compound; case; theory; remark; interatomic distance from Si averaged over its first nearest neighbors (1NN) [Å]; Si off-center displacement [Å]; average distance from the original host atom to its nearest neighbors before substitution [Å]
crystalline BP (F-43m) containing 6.25 Si_B impurities per hundred B sites (2.7×10²¹ cm⁻³); periodic dopant array, charge state q = 0, cell fixed to the undoped r2SCAN lattice, local symmetry -43m; r2SCAN; not checked against measurements; 2.162; 0.00; 1.964